First-principles data

Formula  Case  Functional  Remark  ΔE‡ from the separately adsorbed reactants [eV]
reaction Ir(EtCp)(cod)* + O* → Ir(cyclo[CCH2CH2CHCHCH2CH2CH])(EtCp)* + OH* on Ir(111) precovered with 5.0 O per nm²  1.61 nm² cell, cod: 1,5-cyclooctadiene  rev-vdW-DF2  this method missed its lab check on clean surfaces' barriers; a lower path, on which other bonds change too, may exist; only an estimate, as no saddle converged  0.99
reaction Ni(tmeda)Cl2* + Al(N(CH3)2)2* → Ni(tmeda)Cl* + Al(N(CH3)2)2Cl* on Al-terminated NiAl(100)  tmeda: tetramethylethylenediamine  RPBE//rev-vdW-DF2  the barrier may be far too high, as the path may not begin at the reactant's lowest pose  1.27